Calculated properties

When Pd2Nb5Mo2N6 (space group R3m) is calculated with r2SCAN+rVV10, the ρ_calc is 9.10 g/cm^3, the decomposition energy (negative if stable) is 26 meV per atom, the E_coh is 6.59 eV/atom and the density of states at the Fermi level is 0.23 per eV per atom.
When Cu2SiSe3 (β, monoclinic, Cc) is measured, the density is 5.15 g/cm³. When orthorhombic Cu2SiSe3 (space group Cmc21, orthorhombic) is calculated with r2SCAN, the ρ_calc is 5.25 g/cm^3, the decomposition energy (negative if stable) is 22 meV per atom and the E_coh is 3.69 eV/atom.
When Na3AlTe3 (space group Cmce) is calculated with r2SCAN+rVV10, the ρ_calc is 3.47 g/cm^3, the decomposition energy (negative if stable) is 20 meV per atom and the E_coh is 3.03 eV/atom.
When monoclinic LuInF6 (space group P21/m, monoclinic) is calculated with r2SCAN, the ρ_calc is 7.23 g/cm^3, the decomposition energy (negative if stable) is 12 meV per atom and the E_coh is 5.09 eV/atom.
When orthorhombic Ti3N4 (space group Cmmm, orthorhombic) is calculated with r2SCAN, the ρ_calc is 4.52 g/cm^3, the decomposition energy (negative if stable) is 202 meV per atom, the E_coh is 6.25 eV/atom and the density of states at the Fermi level is 0.18 per eV per atom.
When orthorhombic Ba2CdO3 (space group Immm, orthorhombic) is calculated with r2SCAN+rVV10, the ρ_calc is 6.48 g/cm^3, the decomposition energy (negative if stable) is 70 meV per atom and the E_coh is 4.66 eV/atom.
We ran r2SCAN on CsCl-type LuIr and found that its ρ_calc is 16.35 g/cm^3, its decomposition energy (negative if stable) is -89 meV per atom, its E_coh is 6.69 eV/atom and its density of states at the Fermi level is 0.32 per eV per atom.
We ran rev-vdW-DF2 on InGaS3 (space group Cmc21) and found that its ρ_calc is 4.13 g/cm^3 and its decomposition energy (negative if stable) is -7 meV per atom.
When tetragonal KCu2AsSe4 (space group I-42m, tetragonal) is calculated with r2SCAN+rVV10, the ρ_calc is 4.85 g/cm^3, the decomposition energy (negative if stable) is 87 meV per atom and the E_coh is 3.25 eV/atom.
We ran r2SCAN on orthorhombic Y5Ge4 (space group Cmce, orthorhombic) and found that its ρ_calc is 5.57 g/cm^3, its decomposition energy (negative if stable) is 10 meV per atom, its E_coh is 5.01 eV/atom and its density of states at the Fermi level is 0.43 per eV per atom.
When Sc6Al4B9 (space group P-3m1) is calculated with r2SCAN, the ρ_calc is 3.33 g/cm^3, the E_coh is 5.63 eV/atom and the density of states at the Fermi level is 0.346 per eV per atom.
When YNb27V26C54 (space group P-3m1) is calculated with PBEsol, the ρ_calc is 7.02 g/cm^3, the decomposition energy (negative if stable) is 99 meV per atom and the density of states at the Fermi level is 0.46 per eV per atom.
We ran r2SCAN+rVV10 on tetragonal Rb2MgSiS4 (space group I-42m, tetragonal) and found that its ρ_calc is 2.94 g/cm^3, its decomposition energy (negative if stable) is 49 meV per atom and its E_coh is 3.93 eV/atom.
When tetragonal TlCaN (space group P4/nmm, tetragonal) is calculated with r2SCAN, the ρ_calc is 7.45 g/cm^3, the decomposition energy (negative if stable) is 114 meV per atom, the E_coh is 3.46 eV/atom and the density of states at the Fermi level is 0.13 per eV per atom.
We ran r2SCAN+rVV10 on rhombohedral Bi2GeS4 (space group R-3m, rhombohedral) and found that its ρ_calc is 6.05 g/cm^3, its decomposition energy (negative if stable) is 68 meV per atom and its E_coh is 3.41 eV/atom.
When trigonal Cd3Sn2TeI4Br4 (space group P3m1, trigonal) is calculated with r2SCAN+rVV10, the ρ_calc is 5.33 g/cm^3, the decomposition energy (negative if stable) is 82 meV per atom and the E_coh is 2.47 eV/atom.
When trigonal ordered Mg1.5Hg0.5Pt3Ga (space group P3, trigonal) is calculated with r2SCAN, the ρ_calc is 13.54 g/cm^3, the decomposition energy (negative if stable) is 135 meV per atom, the E_coh is 4.40 eV/atom and the density of states at the Fermi level is 0.26 per eV per atom.
We ran r2SCAN on IrPt8Zn2Al (space group P4/mmm) and found that its ρ_calc is 18.01 g/cm^3, its decomposition energy (negative if stable) is 39 meV per atom, its E_coh is 5.37 eV/atom and its density of states at the Fermi level is 0.70 per eV per atom.
When hexagonal Tm3NiAl3Si2 (space group P-62m, hexagonal) is calculated with r2SCAN, the ρ_calc is 7.20 g/cm^3, the decomposition energy (negative if stable) is -39 meV per atom and the density of states at the Fermi level is 0.36 per eV per atom.
When rhombohedral Pt50SnBi (space group R-3, rhombohedral) is calculated with r2SCAN, the ρ_calc is 20.73 g/cm^3, the decomposition energy (negative if stable) is 21 meV per atom, the E_coh is 5.59 eV/atom and the density of states at the Fermi level is 1.64 per eV per atom.
When hexagonal NiPt3 (space group P63/mmc, hexagonal) is calculated with r2SCAN, the ρ_calc is 18.46 g/cm^3, the decomposition energy (negative if stable) is 72 meV per atom, the E_coh is 5.45 eV/atom and the density of states at the Fermi level is 0.95 per eV per atom.
We ran r2SCAN on orthorhombic GdHfTaO6 (space group Pna21, orthorhombic) and found that its ρ_calc is 8.91 g/cm^3, its decomposition energy (negative if stable) is 13 meV per atom and its E_coh is 7.53 eV/atom.
Experiment gives TiO2 (P42/mnm) a density of 4260 kg/m³ (rutile, 298 K). When rutile TiO2 (space group P42/mnm, tetragonal) is calculated with PBEsol, the ρ_calc is 4.28 g/cm^3 and the decomposition energy (negative if stable) is 21 meV per atom.
Experiment gives NiTe (NiAs type, P63/mmc) a density of 8.5 g/cm³ (X-ray density, X-ray powder diffraction). Experiment gives NiTe (P63/mmc) a cohesive energy of 660 kJ/mol (heats of formation). When NiTe (space group R3m) is calculated with r2SCAN, the ρ_calc is 8.09 g/cm^3, the decomposition energy (negative if stable) is 4 meV per atom, the E_coh is 3.65 eV/atom and the density of states at the Fermi level is 0.53 per eV per atom.
When hexagonal Co3Ni2Ge3B (space group P63/mcm, hexagonal) (treated as non-magnetic) is calculated with r2SCAN, the ρ_calc is 8.78 g/cm^3, the E_coh is 4.63 eV/atom and the density of states at the Fermi level is 0.551 per eV per atom.
Experiment gives CoAl (Pm-3m) a density of 6.14 g/cm³ (B2, from lattice parameters). We ran r2SCAN on B2 CoAl and found that its ρ_calc is 6.27 g/cm^3, its decomposition energy (negative if stable) is -98 meV per atom, its E_coh is 4.70 eV/atom and its density of states at the Fermi level is 0.18 per eV per atom.
We ran r2SCAN on WMoSeS3 (space group Pnma) and found that its ρ_calc is 6.36 g/cm^3, its decomposition energy (negative if stable) is 8 meV per atom and its E_coh is 5.04 eV/atom.
When NaNi2AlO6 (space group P2/m) is calculated with r2SCAN+U+rVV10, the ρ_calc is 3.96 g/cm^3 and the decomposition energy (negative if stable) is 64 meV per atom.
When Rb2Ba3RhTa3O13 (space group Cmcm) is calculated with r2SCAN+rVV10, the ρ_calc is 7.60 g/cm^3, the decomposition energy (negative if stable) is 3 meV per atom and the E_coh is 6.40 eV/atom.
We ran r2SCAN+rVV10 on cubic Ru2VIn (space group Fm-3m, cubic) and found that its ρ_calc is 10.41 g/cm^3, its decomposition energy (negative if stable) is 50 meV per atom, its E_coh is 5.48 eV/atom and its density of states at the Fermi level is 0.15 per eV per atom.
We ran r2SCAN on EuCuSnGe24Si32P5 (space group P1) and found that its ρ_calc is 3.82 g/cm^3, its decomposition energy (negative if stable) is 103 meV per atom and its E_coh is 4.18 eV/atom.
When YBi3(AsO4)4 (space group P-4) is calculated with r2SCAN+rVV10, the ρ_calc is 7.16 g/cm^3, the decomposition energy (negative if stable) is 0 meV per atom and the E_coh is 4.70 eV/atom.